Computed values

r²SCAN predicts that a (101)-oriented surface of C16 Zr2Fe (film thickness 6.3 Å) has a workfunction of 3.8 eV.

r²SCAN predicts that a (010) film of ScInN2 (about 8 Å thick ({110} on the underlying cubic axes), with Al for the outermost Sc) has a workfunction of 5.0 eV.

GGA-PBEsol predicts that the (11-20) surface of PtCuAl3 [P3m1] (4.2 Å film) has a workfunction of 4.7 eV.

GGA-PBE predicts that a (100)-cut slab of PtZnAl4 (t ≈ 9 Å, outermost Al atoms replaced with Ga) has a workfunction of 3.9 eV.

GGA-PBE gives a (110)-oriented surface of tetragonal TiNb2CN2 [I4mm, #107] (film thickness 8.8 Å) a workfunction of 3.2 eV.

DFT-LDA gives a (001)-oriented surface of orthorhombic Co2NiSi6 [Immm, #71] (film thickness 16.8 Å) a workfunction of 5.2 eV.

When Ti (P63/mmc) is measured, the work function is 4.3 eV. GGA-PBEsol predicts that a (11-20)-oriented surface of alpha-titanium [P6_3/mmc, #194] (film thickness 4.4 Å) has a workfunction of 2.6 eV.

optB88-vdW predicts that a (111)-oriented surface of cubic La3Mg [Pm-3m, #221] (film thickness 14.5 Å) has a workfunction of 2.5 eV.

GGA-PBE predicts that a (0001)-oriented surface of hexagonal Ag3Cd [P6_3/mmc, #194] (film thickness 4.7 Å) has a workfunction of 4.4 eV.

vdW-DF2 gives a (010)-oriented surface of monoclinic WMo2 [C2/m, #12] (film thickness 6.6 Å) a workfunction of 4.5 eV.

GGA-PBE gives the (010) surface of Ag2CuSn [P21/m] (6.8 Å film) a workfunction of 4.4 eV.

GGA-PBE gives the (110) surface of Fe3PtPd2 [P4/mmm] (5.8 Å film) a workfunction of 4.7 eV.

AM05 gives a (110)-oriented surface of tetragonal SrCa [P4/mmm, #123] (film thickness 8.6 Å) a workfunction of 2.5 eV.

WC predicts that the (110) surface of FeNiZnSn [P4mm] (8.6 Å film) has a workfunction of 4.2 eV.

PBE+D3(BJ) gives a freestanding sheet of rhombohedral Nb2CS2 [R-3m, #166] (thickness 1 layer) a workfunction of 5.5 eV.

GGA-PBE predicts that the (11-20) surface of TaCrC2 [P-6m2] (3.6 Å film) (remark: doubtful) has a workfunction of 4.1 eV.